With r2SCAN+D4, we obtain for Ga2SbP [P-4m2] an energy of mixing from GaSb and GaP in the F-43m structure of 79.44 meV/atom.